First-principles data

## trigonal Hf4TiS4Se6 (P3m1)
rVV10 results
density of states within about 0.4 eV of the Fermi level: 0.167 states/eV per atom

## orthorhombic YWN3 (Ama2)
HSE06 results
computed smallest direct gap: 2.740 eV

## tetragonal Pt4Pd4Bi (I4/mmm)
HISS results
computed band gap: 0.00 eV

## ScNi4Zn (F-43m), neutral Zn-on-Ni antisite, 24-atom cell, from the pure elements
PBEsol results
defect formation energy: 0.13 eV

## triclinic PdFe3CuNi2 (P1)
r²SCAN results
net moment: 1.52 μB per atom

## monoclinic HfZrTi2S8 (C2/m)
rVV10 results
volume: 21.3 Å³ per atom

## monoclinic MnCo3Ni6 (P21/m)
MEAM (force field) results
bulk modulus: 193 GPa

## orthorhombic Ta4Re2MoIr (Pmmm)
PBEsol results
density of states within about 0.4 eV of the Fermi level: 0.500 states/eV per atom
shear modulus (Hill average): 131.2 GPa
Young's modulus (Hill average): 341.2 GPa
highest zone-centre vibration of the computed cell: 251.7 cm⁻¹
Poisson's ratio (Hill average): 0.301
longitudinal speed of sound in a polycrystal: 5.065 km/s